Calculated properties

[DFT-HSE06] nitrogen substituting for oxygen in amorphous indium gallium zinc oxide (In:Ga:Zn = 5:1:6), ½N2 and ½O2 reservoirs, electron chemical potential at the CBM, O site with Ga/Zn/In bonds of 1.82/1.85/2.06 Å in the defect-free cell (remark: a learned potential made the glass; not checked against measurements, and a related check on crystals missed; one site in one model): formation energy of the defect in the +1 charge state = 4.82 eV, formation energy of the defect in the -1 charge state = 3.92 eV
[DFT-r2SCAN] H/Si(111) (initially one H atop each surface Si) with 5.2 × 10¹⁴ cm⁻² of the H replaced by Br, recoil ejection of Br from the surface, primary knock-on atom Br in the topmost position, 1 Br–Si bond to the slab, directed along the normal toward vacuum, 1.15 nm² cell, 0 K: d(Br–Si) for the bond to the surface before the kick = 2.24 Å, initial Bader charge of the Br recoil atom = -0.65 e
[ωB97M-V//r²SCAN+rVV10] fluorinated (111) surface of cubic bixbyite In2O3, 3.4 F atoms/nm², ligand transfer F* + Si(CH3)4 → CH3* + SiF(CH3)3, which hands CH3 to a top In atom (originally bonded to 3 O and 3 F), cell area 1.78 nm² (remark: not checked against measurements): initial-state adsorption energy E_ads (negative values indicate binding) = -0.40 eV, reaction energy ΔE = E(separated products) − E(separated reactants) = 0.34 eV, reaction energy with products still adsorbed, relative to the separated reactants = -0.37 eV, ΔE_des of the gaseous product = 0.72 eV
[r²SCAN with semicore states] amorphous InGaZnO4, In atom (bonded to 5 O at 2.00 to 2.38 Å), defect-free, quenched sample 3 (remark: such values missed their lab check, which had only other elements; a learned potential made the glass): C_Q (e²qQ/h) of ¹¹⁵In = 242 MHz
[DFT-PBEsol] Ruddlesden-Popper Sr2TiO4, (001) film at +0.5% biaxial strain, space group I4/mmm, the ideal Ruddlesden-Popper cell's axes a ≤ b, single domain at 0 K and fixed strain (remark: the same calculation in r2SCAN+rVV10 missed its lab check): through-thickness large-signal dielectric constant κ for a ±1 MV/cm field swing = 19.3, electric-field-induced polarisation normal to the film plane at 1 MV/cm = 1.62 μC cm⁻², stored energy density U (E = 1 MV/cm, out of plane) = 0.81 J/cm³
[ωB97M-V//ωB97X-D3(BJ)] gas-phase dissociation AlCl2(hfac)⁻ → AlCl(hfac) + Cl⁻, hfac: hexafluoroacetylacetonato (remark: not checked against measurements): energy change on dissociation at 0 K = 3.82 eV
[harmonic transition-state theory on r²SCAN+rVV10//rev-vdW-DF2] the reaction Cu(P(CH3)3)* → Cu* + P(CH3)3* on Al-terminated θ-CuAl2(001) (remark: the same calculation in rev-vdW-DF2 missed its lab check on barriers; the surface itself rearranges): log10 of the backward rate constant in site⁻¹ s⁻¹ at 300 °C and unit coverages = 8.7
[HSE06-D3(BJ)//r²SCAN+rVV10] bulk NiCl2 (R-3m), etch reaction NiCl2(s) + 2 iPrOH(g) → Ni(OiPr)2(g) + 2 HCl(g) (remark: only r2SCAN+rVV10 has a lab check's verdict): overall energy of reaction per atom etched = 4.05 eV
[DD-PBE0 on HSE06 geometries] sinoite (disilicon dinitride oxide), aluminum on the silicon site, charge +1, spin 1, about C1 symmetry, nucleus: Si with 1 O at 1.61 Å and 3 N at 1.70 to 1.76 Å, 1.76 Å from the atom with the most spin (remark: the isotropic part lacks core polarization): ²⁹Si isotropic hyperfine coupling constant = 13.4 MHz, A_dip(²⁹Si) (A∥ = A_iso + 2A_dip) = -0.25 MHz
[DFT-PBEsol] antipolar o-Hf0.5Zr0.5O2 (Pbca) with 6.25% Al cation substitution compensated by 1.56% vacancies on the O sublattice, epitaxially strained to the (001) plane of the polar phase at +3% biaxial strain, in its own lowest-energy orientation, single Hf15Zr15Al2O63 SQS (remark: not checked against measurements): E_rel (reference: monoclinic film) = 104.5 meV per formula unit
[DFT-r2SCAN] C at the Σ5 (310)[001] symmetric tilt grain boundary in fcc Ir, interstitial solute, N/A = 1.07 nm⁻²: min. C-Ir interatomic distance, d_min = 2.01 Å, Bader charge q_B of the C impurity = -0.59 e, normal expansion relative to the clean grain boundary = 0.06 Å
[r²SCAN+rVV10//rev-vdW-DF2] O2* on Al/Rh-terminated RhAl(110) (remark: the same calculation in rev-vdW-DF2 missed its lab check; some starts fell apart, so it may be short-lived): adsorption energy E_ads (negative = bound) = -1.34 eV, formation energy referenced to gas-phase H2O and H2 = 3.62 eV
[harmonic transition-state theory on rev-vdW-DF2] reaction Mo(C6H6)2* + O* → Mo(C6H6)* + cyclo[CH(O)CHCHCHCHCH]* on Mo(321) (remark: this method missed its lab check on barriers; a much lower path may exist; only an estimate, as no saddle converged): log10 of the forward rate coefficient in s⁻¹ per surface site at 200 °C, for unit coverages of the reactants = -7.8, log10 of the forward rate coefficient in s⁻¹ per surface site at 300 °C, for unit coverages of the reactants = -4.1, log10 of the forward rate coefficient in s⁻¹ per surface site at 400 °C, for unit coverages of the reactants = -1.5, log10 of the backward rate constant in site⁻¹ s⁻¹ at 300 °C and unit coverages = 0.2
[PBE0-D3(BJ)/SMD//B3LYP-D4 with no outer waters] the aqueous conversion of [Fe(C3H4N2)(H2O)5]²⁺ (octahedral, quintet, ligand bound by 1 ring N, protonated at ring N) to [Fe(C3H4N2)(H2O)4]²⁺ (trigonal bipyramidal, quintet, ligand bound by 1 ring N, protonated at ring N), balanced by liquid water; ligand, in any protonation state: imidazole (remark: not checked against measurements): ΔG° at 25 °C = 6.8 kJ/mol
[rev-vdW-DF2//r²SCAN+rVV10] clean W(110), reaction Hf(OiPr)4 → Hf(OiPr)3* + OiPr* (Hf(OiPr)4 = tetraisopropoxohafnium) at a full inhibitor layer of butanethiol (bound by BuSH → C4H9* + S* + ½ H2; 2.7 per nm²), supercell area of 1.48 nm² (remark: not checked against measurements; an unconfirmed saddle; its electronic state is in doubt; the inhibitors move aside, over an unknown barrier): activation energy from the adsorbed state = 1.28 eV
[DFT-r2SCAN] P63mc 4H-SiC with 2.08% Sb occupancy of the C sublattice (1.0×10²¹ cm⁻³), neutral dopant in a periodic supercell, hexagonal site with 4 Si neighbors, undoped r2SCAN lattice parameters, 3m site symmetry, without SOC (remark: not checked against measurements; another form is close in energy, and other methods may prefer it): Fermi energy referenced to the CBM (RBA, dopant-free host, same electron density) = 0.331 eV, DOS at the Fermi level in the rigid-band approximation (undoped host, same electron density) = 6.6e+21 per eV per cm³
[PBEsol (partly with r²SCAN force constants) + T-matrix and Boltzmann transport] w-aluminium nitride, beryllium on the aluminum site, charge state -1, free-carrier scattering neglected, defect concentration 1 × 10²⁰ cm⁻³ (remark: the same calculation in r2SCAN missed its lab check on dopants that give free carriers; the defect's scattering is probably a little low): κ_L (⊥ c, 300 K) = 246 W/(m K), lattice thermal conductivity along the c axis at room temperature = 224 W/(m K)
[DFT (LDA)] ZrO2 in the polar orthorhombic (Pca2₁) phase with anion-site N (6.25%) and compensating vacancies on 3.12% of the O sites, no applied stress, Zr32O58N4 model cell, single-domain crystal, axis convention: 1 the longest axis, 3 parallel to P on the fluorite-referenced branch (remark: not checked against measurements; the polar phase is strongly distorted; a more distorted form of the stress-free polar phase is lower): elastic stiffness C11 = 374 GPa, elastic stiffness C22 = 428 GPa, elastic stiffness C33 = 418 GPa, elastic stiffness C23 = 149 GPa, elastic stiffness C13 = 126 GPa, elastic stiffness C12 = 155 GPa
[rev-vdW-DF2] H in place of one Si atom in the top plane of the Co/Si-terminated CoSi(100) surface, H sits at the side of the vacancy, whose formation is included (remark: this method missed its lab check on pure metals; the clean slab may be magnetic; run without spin, though it may be magnetic): substitution energy (H taken from gaseous ½ H2, Si returned to solid Si) = 1.68 eV
[LAK on r²SCAN geometries] a-InGaZnO (In:Ga:Zn = 3:1:2), In atom (bonded to 5 O at 2.03 to 2.25 Å), pristine structure from quench run 6 (remark: such values missed their lab check, which had only other elements; a learned potential made the glass): C_Q (e²qQ/h) of ¹¹⁵In = 121 MHz
[HSE06 ΔSCF on r²SCAN+rVV10 geometries] gaseous bis(1-dimethylamino-2-methyl-2-propoxo)tin (Sn(dmamp)2), C atom (bonded to 2 H, N and C; one of 2 alike), isolated gas-phase molecule: C 1s binding energy (referenced to the vacuum level, calibrated to one measured line) = 290.75 eV, shift in C 1s core ionisation energy relative to carbon attached to 4 H in CH4 gas = -0.09 eV
[DFT-r2SCAN] a-InGaZnO (In:Ga:Zn = 5:1:3), O atom (bonded to 4 In; 3.14 Å from the defect) at an O vacancy (charge 0; the missing O was bonded to 3 In and 1 Zn; nearest metals In at 1.7 Å, In at 1.9 Å, Zn at 2.2 Å, In at 2.7 Å and In at 3.5 Å) (remark: such values missed their lab check; a learned potential made the glass): C_Q(¹⁷O) = 1.24 MHz, asymmetry η_Q of the quadrupole coupling tensor = 0.59
[scalar-relativistic r²SCAN] isolated system of one neutral carbon atom and one neutral xenon atom, sign convention: + for a positive Xe end, state: lowest found: dipole moment μ at an interatomic distance of 0.45 Å = 2.59 D, dipole moment μ at an interatomic distance of 0.5 Å = 3.02 D, dipole moment μ at an interatomic distance of 0.6 Å = -1.79 D, dipole moment μ at an interatomic distance of 0.7 Å = -2.03 D, dipole moment μ at an interatomic distance of 0.8 Å = -2.11 D, dipole moment μ at an interatomic distance of 0.9 Å = -0.83 D
[transition-state theory on r²SCAN+rVV10 (no better than guessing on published processes)] clean Ru(0001) compared with amorphous SiO2 with an OH density of 4.1 nm⁻², initial uptake of MoCl5 with no inhibitor, precursor supplied at 10 Pa (remark: this method missed its lab check on sticking probabilities; first steps on ideal surfaces, not a film's selectivity; one patch of a glass that a learned potential made; the slab has a lower form; this approach missed its lab check on selectivity; uptake on Ru(0001) may be too high; uptake on SiO2 may be too low): decadic logarithm of the uptake rate ratio r(Ru(0001))/r(SiO2) at 250 °C = 1.0, decadic logarithm of the uptake rate ratio r(Ru(0001))/r(SiO2) at 400 °C = 1.8, decadic logarithm of the uptake rate ratio r(Ru(0001))/r(SiO2) at 550 °C = 2.2
[B2GP-PLYP-D3(BJ)//ωB97X-D3(BJ)] Pt(CO)2(PH3)⁻ formation through loss of neutral CO in DEA to gaseous Pt(CO)3(PH3) (remark: not checked against measurements): thermochemical threshold at 0 K = 0.06 eV
[r²SCAN-D4/SMD//B3LYP-D4 with no outer waters] aqueous conversion of [CoCl4(OH)]²⁻ (trigonal bipyramidal, quintet) to [CoCl4(OH)(H2O)]²⁻ (octahedral, quintet), atom balance closed with H2O(liq) (remark: not checked against measurements): ΔG° at 25 °C = 21.7 kJ/mol
[DLPNO-CCSD(T)/CBS//B3LYP-D4 plus ωB97M-V/SMD solvation] the aqueous cleavage of the Si-N bond of Si(NH2)F2-NH2 (a cluster model of silicon nitride) by F⁻, 3 further explicit waters, etchant at 1 mol/L, an alternative to the lowest path found, associative path (remark: this method missed its lab check; ωB97M-V's Si-N barriers are far below those from measured etch rates): ΔG‡ at 25 °C (maximum rise in G from the reactants or any prior minimum) = 61.5 kJ/mol
[RPBE//r²SCAN+rVV10] TiN (100), bare, full inhibitor layer of pyrrole (bound by pyrrole → C4H4N* + ½ H2), 1.78 nm² surface unit cell, packing density 3.9 molecules/nm² (remark: r2SCAN+rVV10 missed its lab check on layers' densities and losses): mean energy of reaction per molecule = 0.12 eV, reaction energy for refilling the vacancy left by the most weakly bound molecule = 0.65 eV
[transition-state theory on rev-vdW-DF2//r²SCAN+rVV10] OH-covered Cu2O(100) (5.6 bridging OH per nm²), a model for native Cu oxide, reaction [C4H9S]* + Ru(EtCp)2 → EtCp* + [C4H9S]Ru(EtCp) (Ru(EtCp)2 = bis(ethylcyclopentadienyl)ruthenium) at a full inhibitor layer of butanethiol (bound by BuSH + OH* → C4H9S* + H2O; 5.6 per nm²), A = 1.43 nm², P = 10 Pa (remark: not checked against measurements; a surface atom is drawn up, over an unknown barrier; an inhibitor lifts off the surface, over an unknown barrier; crowded by its periodic images; from a constrained structure, not a true saddle; the final products' energy is unknown; with estimated vibrations): log10 of net reaction events per site per second at 150 °C, disregarding competing reactions = -67.7, log10 of net reaction events per site per second at 250 °C, disregarding competing reactions = -54.9, log10 of net reaction events per site per second at 350 °C, disregarding competing reactions = -46.1
[ωB97X-D3(BJ)] gaseous SiH2FBr⁺, doublet, cation of: bromofluorosilane: Si partial atomic charge (Hirshfeld) = 0.61 e, per-atom H Hirshfeld charge = 0.01 e, F partial atomic charge (Hirshfeld) = -0.13 e, Br partial atomic charge (Hirshfeld) = 0.51 e, Hirshfeld spin population on the Si atom = 0.03, Hirshfeld ρ_s per H atom = 0.02
[HSE06 on r²SCAN geometries] amorphous In-Ga-Zn oxide (In:Ga:Zn = 1:3:6), In atom (bonded to 5 O; 2.68 Å from the defect) at interstitial H (charge +1; as a hydroxyl; nearest metals Zn at 2.5 Å, Zn at 2.5 Å, In at 2.7 Å, Ga at 2.9 Å and Zn at 3.0 Å) (remark: such values missed their lab check, which had only other elements; a learned potential made the glass; the structure isn't a minimum in HSE06): C_Q (e²qQ/h) of ¹¹⁵In = 170 MHz
[r²SCAN-D4//ωB97X-D3(BJ)] gas-phase dissociative ionization e⁻ + BMe(NH2) → BMe + NH2⁺ + 2 e⁻ (remark: not checked against measurements): thermochemical threshold at 0 K = 15.92 eV